First-principles data

When oxygen vacancy (V_O) in the vicinity of the HfO2/GaN(0001) interface (GaN(000-1)/a-HfO2, N face, interface 2, 3.9 Å into a-HfO2, site coordinated by 4 Hf) is calculated with HSE06 (remark: one site in one model; a metastable level; this method missed its lab check), the vertical level above valence band of GaN (charge +1 to 0) is 3.70 eV, the relaxation energy after the vertical transition (charge +1 to 0) is 1.03 eV, the vertical level above valence band of GaN (charge 0 to +1) is 1.60 eV, the relaxation energy after the vertical transition (charge 0 to +1) is 1.07 eV and the mass-weighted displacement ΔQ between the charge states (+1/0) is 4.9 amu^½ Å.